Calculated properties

amorphous SiO2 with 4.1 OH per nm², band of the bend of OH bonded to Si (mixed with the Si-O stretch of OH bonded to Si; umbrella of SiH3 bonded to O; the 2nd highest in wavenumber of 3 such; one mode per cell) at the reacting site after the step O-H* + SiH3(NiPr2) → O-SiH3* + HNiPr2, 1.5 nm² cell by r2SCAN+rVV10 (remark: not checked against measurements; one small patch, and a learned potential made the glass; the product may have lower forms) => integrated IR absorption intensity per cell, polarised along the surface normal 180 km/mol